First-principles data

We ran r2SCAN on Tl3Y(PO4)2 (P-3m1) and found that its average electron effective mass is 0.67 m_e.
When rhombohedral elemental antimony (R-3m, No. 166) is calculated with r²SCAN+rVV10, the mean Sb Bader volume is 30.7 Å³.
We ran r2SCAN on Mg10Zn3In3 (P-62m) and found that its Zn 3d contribution to N(E_F) in states per eV per Zn atom is 0.005, its In 5s contribution to N(E_F) in states per eV per In atom is 0.059 and its In 5p contribution to N(E_F) in states per eV per In atom is 0.52.
When BaCoAtO6 (P312) is calculated with r²SCAN+U, the E_f is -1.29 eV/atom.
When orthorhombic Sr2ZrGeS5 (Cmc21, No. 36) is calculated with r2SCAN, the electric field gradient V_zz at Zr is -9.90 ×10²¹ V/m², the (V_xx − V_yy)/V_zz at the Zr site is 0.40, the size of the Zr NMR quadrupolar coupling C_Q is 42.1 MHz, the frequency of the uppermost Zr NQR line is 12.3 MHz, the electric field gradient V_zz at Ge is -5.19 ×10²¹ V/m² and the (V_xx − V_yy)/V_zz at the Ge site is 0.94.
We ran r2SCAN on tetragonal ZrPd5Ge (P4/mmm, No. 123) and found that its reflectivity (450 nm) is 58 %, its reflectivity (550 nm) is 62 %, its reflectivity (633 nm) is 58 % and its reflectivity (650 nm) is 58 %.
When rhombohedral K2TlYF6 (R3, No. 146) is calculated with r2SCAN, the electron effective mass in the ab plane is 1.1 m_e and the c-axis electron effective mass is 1.7 m_e.
When CaLaMnMoO6 (Pc) is calculated with r²SCAN+U, the V/N is 12.6 Å^3/atom.
When C10H7F2N3O (P-1) is calculated with r²SCAN+rVV10, the B_0 is 14 GPa.
When orthorhombic CsGdMnO3 (Cmcm, No. 63) is calculated with r²SCAN+U shifted to the HSE06 gap, the zero-frequency electronic refractive index is 1.88, the ε_∞ is 3.53, the n(589 nm) is 1.92, the long-wavelength refractive-index anisotropy is 0.078, the optical anisotropy Δn (589 nm) is 0.085 and the constringence is 27.
We ran r2SCAN on tetragonal LaNiCuSi2 (I-4m2, No. 119) and found that its volume-specific absorption cross-section σ_abs/V of a small sphere in H₂O (400–700 nm) is 16 μm²/μm³ and its volume-specific absorption cross-section σ_abs/V of a small sphere in H₂O (700–1350 nm) is 9.3 μm²/μm³.
We ran r²SCAN+rVV10 shifted to the HSE06 gap on CrSeCl (P3m1) and found that its theoretical energy difference ΔE (absorption onset minus band gap) is 0.51 eV, its direct absorption onset at α = 10 μm⁻¹ is 3.10 eV, its optical absorption coefficient for vertical transitions at a wavelength of 589 nm is 0.00 per μm and its ideal PCE at 0.5 μm absorber thickness (direct transitions only) is 4.1 %.